Simulation summary

orthorhombic niobium tungsten boride NbW2B(041) in No. 63 was studied in r²SCAN, where its γ_surf equals 3.85 J/m2.
A (10-10) slab of niccolite (NiAs) (no spin) was studied in PBEsol, where its γ_surf equals 1.02 J/m2.
monoclinic Sm2(O2)(SeO3)2·2H2O(011) in No. 14 was studied in r2SCAN+rVV10, where its γ_surf equals 0.56 J/m2.
orthorhombic tungsten cobalt phosphide WCoP(012) in No. 62 (no spin) was studied in r2SCAN+rVV10, where its γ_surf equals 2.70 J/m2.
The (111) surface of RhIr3Si2 in P21/m was studied in r²SCAN, where its γ_surf equals 2.30 J/m2.
orthorhombic MoYLu3La2Sb2(011) in No. 38 was studied in r²SCAN, where its γ_surf equals 0.94 J/m2.
orthorhombic Fe-Co-Al compound Fe5Co2Al(001) in No. 51 was studied in r²SCAN, where its γ_surf equals 1.79 J/m2.
tetragonal zirconium arsenide ZrAs2(100) in No. 140 was studied in r²SCAN, where its γ_surf equals 1.17 J/m2.
rhombohedral rubidium yttrium sulfide RbY3S4(0001) in No. 166 was studied in r2SCAN+rVV10, where its γ_surf equals 0.57 J/m2.
hexagonal lithium lanthanum nickel germanide Li3La3Ni2Ge(11-20) in No. 189 (no spin) was studied in r²SCAN, where its γ_surf equals 0.84 J/m2.
NiAs-type MgTe(20-23) in No. 194 was studied in r²SCAN, where its γ_surf equals 0.43 J/m2.
orthorhombic Hf-Zr-Ag-Hg compound Hf2Zr4AgHg(100) in No. 47 was studied in r2SCAN+rVV10, where its γ_surf equals 2.05 J/m2.
orthorhombic lanthanum beryllium boride La2BeB7(111) in No. 62 was studied in r2SCAN+rVV10, where its γ_surf equals 1.95 J/m2.
monoclinic Ga6AuBiBa4Se10S6(010) in No. 6 was studied in r²SCAN, where its γ_surf equals 0.34 J/m2.
Within r²SCAN, tetragonal Zr-Bi compound ZrBi2(110) in No. 140 (remark: perhaps lowered by a distortion) is found to have a γ_surf of 0.82 J/m2.
monoclinic MgP2O6(11-1) in No. 15 was studied in r²SCAN, where its γ_surf equals 0.83 J/m2.
Within r²SCAN, orthorhombic Pt-In compound Pt5In3(010) in No. 65 is found to have a γ_surf of 1.18 J/m2.
hexagonal potassium scandium telluride K3Sc4Te8(20-21) in No. 194 was studied in r2SCAN+rVV10 (remark: perhaps lowered by a distortion), where its γ_surf equals 0.49 J/m2.
rhombohedral Mn-Cu-Al compound Mn9Cu2Al5(11-20) in No. 166 was studied in r²SCAN, where its γ_surf equals 1.56 J/m2.
Within r2SCAN+rVV10, triclinic Sb3AsS4Br4(20-1) in No. 1 is found to have a γ_surf of 0.21 J/m2.
Within PBEsol, the (111) surface of Mg6Cu16Si7 in Fm-3m is found to have a γ_surf of 1.28 J/m2.
Within r2SCAN+rVV10, monoclinic silver titanium telluride Ag2TiTe3(021) in No. 12 is found to have a γ_surf of 0.21 J/m2.
Within r2SCAN+rVV10, cubic gadolinium iridium telluride Gd4IrTe3(100) in No. 217 is found to have a γ_surf of 0.71 J/m2.
orthorhombic Zn2PI(010) in No. 33 was studied in r2SCAN+rVV10, where its γ_surf equals 0.53 J/m2.
Within r²SCAN, hexagonal barium palladium arsenide BaPdAs(10-11) in No. 194 is found to have a γ_surf of 0.81 J/m2.
Within r2SCAN+rVV10, monoclinic Mg3YCaLiN4(102) in No. 7 is found to have a γ_surf of 1.21 J/m2.
monoclinic Al5LiSb4Te2(50-2) in No. 5 was studied in r²SCAN, where its γ_surf equals 0.52 J/m2.
Within r²SCAN, triclinic Ti2GeO6(11-1) in No. 2 is found to have a γ_surf of 0.88 J/m2.
The (101) surface of AgCd2InSe4 in I-42m was studied in r²SCAN, where its γ_surf equals 0.39 J/m2.
The (112) surface of Ni5Pt3 in P4/mmm was studied in r²SCAN, where its γ_surf equals 1.77 J/m2.
Within r²SCAN, cubic Zr-In compound Zr3In(210) in No. 223 is found to have a γ_surf of 1.73 J/m2.
Within r²SCAN, the (112) surface of TaOsB in Pnma is found to have a γ_surf of 2.56 J/m2.